polar orthorhombic (Pca21) Hf0.5Zr0.5O2 with In on 12.5% of the cation sites and Nb on 12.5% of the cation sites, zero pressure, one Hf12Zr12In4Nb4O64 SQS; r²SCAN+rVV10; volume per cation 33.42 Å³; mean polar shift of the anions from ideal fluorite positions 0.283 Å
antipolar orthorhombic (Pbca) ZrO2 with Ge on 12.5% of the cation sites, with the dopants clustered on neighbouring sites, Zr28Ge4O64 periodic cell, no epitaxial constraint, relaxed lattice; r²SCAN+rVV10; volume per cation 33.06 Å³
polar orthorhombic (Pca21) ZrO2 with Sr on 3.12% of the cation sites and compensating vacancies on 1.56% of the O sites, (111) film at 0% biaxial strain, one quasi-random Zr31SrO63 cell, lowest unconstrained path found for polarization reversal in 32 formula units; r²SCAN+rVV10; transition-state volume per cation 34.10 Å³; calculated band gap (at the transition state) 4.29 eV
tetragonal P42/nmc phase of HfO2 in which silicon replaces 12.5% of the cations and fills consecutive cation planes normal to the polar phase's a axis one at a time, Hf28Si4O64 periodic cell, no epitaxial constraint, relaxed lattice; r²SCAN+rVV10 (remark: the tetragonal cell is distorted, and is tetragonal only on average); volume per cation 32.73 Å³
wurtzite Al0.75Sc0.25N co-doped with Mg (8.33% of cation sites) and Si (8.33% of cation sites), zero pressure, one Al28Sc12Si4Mg4N48 SQS; r²SCAN+rVV10; volume per cation 22.53 Å³; axial ratio 1.544; average internal cell parameter u, in units of c 0.3927
yttrium-doped zinc blende Al0.67Sc0.33N, 8.33 at.% on the cation sublattice, zero pressure, one Al28Sc16Y4N48 SQS; r²SCAN+rVV10; volume per cation 24.36 Å³
wurtzite Al0.67Sc0.33N co-doped with Zn (4.17% of cation sites) and Si (4.17% of cation sites), zero pressure, one Al28Sc16Si2Zn2N48 SQS; r²SCAN+rVV10; volume per cation 23.03 Å³; axial ratio 1.539; average internal cell parameter u, in units of c 0.3933
zinc blende GaN with Ca on 8.33% of the cation sites and Ti on 8.33% of the cation sites, stress-free, one quasi-random Ga40Ca4Ti4N48 cell; r²SCAN+rVV10; volume per cation 23.66 Å³